DFT results

the reaction cyclo[CH(O)CH2CH2CHCHCH2CH2CH]* + O* → cyclo[CCH(O)CH2CH2CHCHCH2CH2]* + OH* on Ir(100); RPBE//rev-vdW-DF2; barrier height from the separately adsorbed reactants: 0.66 eV
Langmuir-Hinshelwood step hfac* + CH3OH* → Hhfac* + CH3O* on Rh(100), Hhfac: hexafluoroacetylacetone (enol), hfac: hexafluoroacetylacetonate; optB88-vdW//rev-vdW-DF2 (remark: the same calculation in rev-vdW-DF2 missed its lab check; a lower minimum lies just before the saddle; the top lies below the separated reactants or products); barrier height from the separately adsorbed reactants: -0.07 eV
reaction Ru(acac)2(CO)2* + H* → Ru(acac)(CO)2* + Hacac* on Ru(0001) precovered with 7.5 H per nm², 1.59 nm² cell, Hacac: acetylacetone (enol), acac: acetylacetonate; RPBE//rev-vdW-DF2 (remark: only an estimate, as no saddle converged); barrier height from the separately adsorbed reactants: 1.70 eV
reaction Mo(CH2CHCH2)Cp(CO)2* + O* → Mo(CH2CHCH2)Cp(CO)* + CO2* on Mo(110) precovered with 4.6 O per nm², supercell area of 1.75 nm²; optB88-vdW//rev-vdW-DF2 (remark: the same calculation in rev-vdW-DF2 missed its lab check on clean surfaces' barriers; the barrier may be too high, as the path starts above the reactants' lowest state); barrier height from the separately adsorbed reactants: 2.64 eV